Simulation summary

Crystal, Symmetry, Case, Theory, Remark, Result
gaseous AuCl(N2), -, name: chloro(dinitrogen)gold, binary-encounter-Bethe (BEB) theory on G0W0 levels//ωB97X-D3(BJ), not checked against measurements, maximum total electron ionization cross section σ_max 12.8 Å²; peak position of the electron-impact ionization cross section 78 eV
amorphous oxide of Ga and Zn in the atomic ratio 2:1, -, "O atom (bonded to 2 Ga and 1 Zn; 3.63 Å from the defect) at interstitial H (charge -1; as a hydroxyl; nearest metals Ga at 2.4 Å, Zn at 2.4 Å, Zn at 2.5 Å, Ga at 3.0 Å and Ga at 3.4 Å)", DFT-r2SCAN, "not checked against measurements; a learned potential made the glass; metals trap two of the electrons; includes a lasting rearrangement of the glass; without the cell's charged background, about 0.2 eV higher per unit of positive charge; with the core hole its sign may differ", "initial-state O 1s core-level binding energy shift relative to the O average in the defect-free film 0.03 eV; O 1s BE shift (initial state only, same atom, defective minus pristine) -0.12 eV"
amorphous oxide with a metal composition of In:Ga:Zn = 2:3:1, -, "Zn atom (bonded to 4 O; 2.74 Å from the defect) at an O vacancy holding one H (charge -1; as H on metal; the missing O was bonded to 1 In, 2 Ga and 1 Zn; nearest metals In at 1.6 Å, Ga at 2.0 Å, Ga at 2.1 Å, Zn at 2.7 Å and Ga at 3.5 Å)", HSE06 on r2SCAN geometries, "such values missed their lab check; a learned potential made the glass; it may ionize in a larger cell; metals trap two of the electrons, and in HSE06 such forms are almost never as stable as charge +1", C_Q(⁶⁷Zn) 47.7 MHz
C₂H₆/Rh(100), -, -, detailed balance with unit sticking on r2SCAN+rVV10//rev-vdW-DF2, the same calculation in rev-vdW-DF2 missed its lab check on binding energies, lg(k_des/s⁻¹) at T = 200 °C 9.9; lg(k_des/s⁻¹) at T = 300 °C 10.5; lg(k_des/s⁻¹) at T = 400 °C 11.0
RuTi, Pm-3m, "Zr on Ru's site, rich limits set by the pure elements or spontaneous vacancies, ignoring other compounds", optB86b-vdW on r2SCAN geometries, not checked against measurements; may not be converged with the cell's size, "solution energy of Zr under Ru-rich conditions, relative to bulk Zr 2.55 eV; solution energy of Zr under Ti-rich conditions, relative to bulk Zr 1.02 eV"
zincblende GaAs, "F-43m, no. 216", "Se_As-Hᵢ associate, charge +1, spin 1/2, about C3v symmetry, nucleus: As with 4 Ga at 2.42 to 2.46 Å, 3.63 Å from the atom with the most spin, mean of 3 alike", DFT-HSE06, this charge is never the stable one; the isotropic part lacks core polarization; in a test radical the isotropic part was over 25% off the all-electron value, ⁷⁵As hyperfine principal component A_1 (ordered by increasing magnitude) 15.0 MHz; ⁷⁵As A-tensor principal value (second largest in magnitude) 15.7 MHz; ⁷⁵As A-tensor principal value A_3 (ordered by increasing magnitude) 20.7 MHz
the aqueous equilibrium [SiO(OH)3]⁻ + C9H7NO ⇌ [Si(C9H6NO)(OH)4]⁻, -, "ligand, in any protonation state: 8-hydroxyquinolinate", r2SCAN-D4/SMD//B3LYP-D4 with 12 explicit outer waters, "not checked against measurements, and ωB97M-V/SMD's mean absolute error on binding constants is 2.5 log units", decadic logarithm of K_eq at 25 °C -3.2
alpha-Al₂O₃, "R-3c, no. 167", "F_O-N_O associate, charge -1, spin 1/2, about C1 symmetry, nucleus: O with 4 Al at 1.86 to 1.90 Å, 1.87 Å from the atom with the most spin", DD-PBE0 on HSE06 geometries, this charge is never the stable one, ¹⁷O isotropic hyperfine coupling constant -109 MHz; anisotropic ¹⁷O hyperfine coupling constant b (A∥ = a + 2b) -7.07 MHz; Voronoi atomic spin population ρ 0.063 electrons